DFT results

1. MnNiAg2O4 (P2/c): r2SCAN+U elastic shear modulus 43 GPa, Young's modulus 118 GPa
2. Nb2Cu2O7 (P-1): r2SCAN+U elastic shear modulus 37 GPa, Young's modulus 95 GPa
3. PtTh6C4 (C2/m): r2SCAN+rVV10 elastic shear modulus 51 GPa, Young's modulus 132 GPa
4. NaTl5Pb5 (Cm): r2SCAN elastic shear modulus 8 GPa, Young's modulus 22 GPa